First-principles data

## F on O's site in amorphous In-Zn oxide (In:Zn = 1:1), Fermi level at the conduction band minimum, against ½F2 and ½O2
HSE06 results
remark: a learned potential made the glass; not checked against measurements; the sites that gave a value needn't be typical; some sites trap no further electrons; some of its traps are shallow in r2SCAN, and may ionise in a larger cell
standard deviation over sites of the formation energy (charge -1): 1.16 eV

## e + CHFClI → I + CHFCl+ + 2e (dissociative ionization, gas phase)
PBE0-D3(BJ)//ωB97X-D3(BJ) results
thermochemical threshold energy at 0 K: 10.51 eV

## reaction Mo(cyclo[CCHCHCHCHCH])* → Mo* + cyclo[CCHCHCHCHCH]* on Mo(321) precovered with 7.2 C per nm², slab area 1.11 × 10⁻¹⁴ cm² per cell
optB88-vdW//rev-vdW-DF2 results
remark: this method puts whole depositions too far uphill; the surface itself rearranges; the layer rearranges into a higher form than its reference, and a lower one may exist
reaction energy (each species adsorbed separately): -0.17 eV

## clean C54-TiSi2(001), surface Si atom (bonded to 3 Si and 4 Ti, and to Al of the adsorbate; 0.4 Å below the adsorbate-free surface's top heavy atom) beside intact adsorbed AlCl3, adsorbed at a surface density of 0.64 × 10¹⁴ per cm²
r²SCAN ΔSCF on r²SCAN+rVV10 geometries results
remark: its lab check passed, but had no case like this; the thin slab distorts; the surface is metastable, as it has a lower form; at best metastable, as a reacted form is lower; a bond of the surface opens
core-level Si 2p3/2 binding energy (from the Fermi level, calibrated to one measured line): 98.94 eV
core-level Si 2p3/2 binding-energy shift (relative to the substrate's own line): -0.04 eV
initial-state part of the Si 2p3/2 shift (relative to the substrate's own line): -0.10 eV
final-state (screening) part of the Si 2p3/2 shift (relative to the substrate's own line): 0.06 eV

## H3PO4 + GeH2(GeH3)2 → P(O)(OH)2(OGeH(GeH3)2) + H2 in water, 1 molar in pure water, molecules treated as undissociated, explicit solvent omitted
ωB97M-V/SMD//B3LYP-D4 results
remark: checked against only a few measurements
Gibbs energy of reaction at 25 °C: -8.5 kJ/mol
electronic energy of reaction: -18.5 kJ/mol

## 4H-SiC, phosphorus substituting for silicon next to a native carbon interstitial, polytype 4H, total charge Q = +1, local symmetry Cs
RPBE at r²SCAN's lattice results
remark: the ground state's spin is unsure
bond length C-C (at the defect): 1.365 Å
bond length P-C (the shortest at the defect): 1.708 Å

## gas-phase dissociative ionization e⁻ + GaMeCl → GaCl + CH3⁺ + 2 e⁻
PBE0-D3(BJ)//ωB97X-D3(BJ) results
remark: not checked against measurements
thermochemical threshold energy at 0 K: 10.89 eV

## the aqueous equilibrium C2HF3O2 ⇌ C2F3O2⁻ + H⁺, ligand, in any protonation state: trifluoroacetate
ωB97M-V/SMD//B3LYP-D4 with 12 explicit outer waters results
remark: the method's mean absolute error on like measurements is 1.1 log units; a species often fell apart among outer waters
pKa at 25 °C: -0.3
standard Gibbs energy of reaction at 25 °C: -1.7 kJ/mol

## amorphous Al2O3 with 7.2 OH per nm², reaction O-H* + InCp → O-In* + CpH (InCp = (cyclopentadienyl)indium), 1.11 nm² cell
rev-vdW-DF2//r²SCAN+rVV10 results
remark: r2SCAN+rVV10 missed its lab check on barriers; one patch of a glass that a learned potential made; the adsorbed molecule has a nearly broken bond; the slab has a lower form
activation barrier (from the adsorbed state): 0.83 eV

## O vacancy near the interface of orthorhombic Hf0.5Zr0.5O2(100) on amorphous SiO2, 1.8 Å into the amorphous SiO2 from interface 1, total charge 0, reaction: Si-Si + a free H atom → Si• + H-Si, or a bridge of H
r²SCAN+rVV10 results
remark: one path at one site in one model; an end point may not be fully relaxed; may include a change elsewhere in the stack; the path dips below its end; not checked against measurements
energy of the final state relative to the neutral site alone and a free H atom: -0.54 eV

## hydrogenated amorphous silicon carbonitride (a-SiCN:H, 39 at.% H, Si36N22C28H54 cell), reaction Si-N + CH3OH → Si-OCH3 + H-N of one molecule with one Si-N bond, single reaction site chosen for low E_product, 1.79 Å bond, first shell of attacked Si: 4 N, of leaving N: 3 Si, θ at N = 112° and 127° relative to the bond
r²SCAN+rVV10 results
remark: not checked against measurements; the glass is a bond-switching model
energy of the molecule beside the bond before it reacts (relative to the free gas and the empty glass): -0.54 eV

## an isolated pair of neutral Sn and Ir atoms, lowest electronic state found, head-on collision, by centre-of-mass energy
scalar-relativistic PBE0 results
remark: not checked against measurements; lacks spin-orbit coupling, which matters here
distance of closest approach (at 1 eV): 1.909 Å
distance of closest approach (at 3 eV): 1.850 Å
distance of closest approach (at 10 eV): 1.710 Å
distance of closest approach (at 30 eV): 1.511 Å
distance of closest approach (at 100 eV): 1.251 Å
distance of closest approach (at 300 eV): 1.001 Å

## amorphous InGaZnO4 (cooled at 3 K/ps), O atom (bonded to 1 In, 1 Ga and 1 Zn; 3.65 Å from the defect) at an O vacancy (charge 0; the missing O was bonded to 1 In, 1 Ga and 1 Zn; nearest metals Ga at 1.5 Å, Zn at 1.8 Å, In at 1.8 Å, In at 3.4 Å and Zn at 3.4 Å)
HSE06 on r²SCAN geometries results
remark: such values missed their lab check; a learned potential made the glass
quadrupole coupling C_Q of ¹⁷O: 3.56 MHz

## Re single atom on suspended monolayer h-BN with a single V_N defect, initial adsorption site, atom arriving from below
r²SCAN+rVV10 results
Bader charge of Re: -0.22 e
Hirshfeld moment of Re: 1.83 μB
net spin moment: 2 μB
shortest Re-B distance: 2.05 Å

## H_i in a-In-Ga-O (In:Ga = 3:1), N = 180 atoms, sample 1, E_F − E_CBM = 0, with respect to ½H2
HSE06 (relaxed in HSE06) results
remark: a learned potential made the glass; not checked against measurements
formation energy at the most stable site (charge +1): -1.29 eV
formation energy at the most stable site (charge -1, counting only the hydride at -1): 0.74 eV

## B4C [#8], hydrogen interstitial, using elemental reference phases for the atomic chemical potentials
HSE06 results
remark: a lower state may be missing; not checked against measurements
formation energy with Fermi level in mid gap: 1.76 eV
most stable charge with Fermi level in mid gap: 1 e
formation energy with Fermi level at valence band top (charge +1): -0.14 eV
formation energy with Fermi level at valence band top (charge -1): 4.36 eV